third transition state in the aqueous cleavage of the Si-H bond of Si(GeH3)3-H (a cluster model of SiGe) by OH⁻, 3 further explicit waters, etchant at 1 mol/L, associative path; at this point: H transfer by ωB97M-V/SMD//B3LYP-D4 -> intrinsic atomic orbital charge on the central Si 0.67 e, intrinsic atomic orbital charge on the leaving H -0.42 e